Calculated properties

We ran PET-OMat-S (machine-learned potential) on S3 Sn1 Zn2 in P-3m1 and found that its volume is 19.2 Å³/atom.
We ran WC on ordered Mg0.5Zn0.5Se in R-3m (remark: doubtful: the gap is so narrow that the bands may be inverted) and found that its hole mass (harmonic mean over directions) is 0.563 m_e.